Calculated properties

| Compound | Space group | Method | Result |
|---|---|---|---|
| Na2CeScCl8 | P2/m | r²SCAN+U | energy separation to the next valence band of the same spin 1.65 eV; energy separation between the spin-up and spin-down valence-band maxima 1.65 eV |
| KMnPO₄ | P1̄, #2 | r²SCAN+U | energy separation to the next valence band of the same spin 0.01 eV |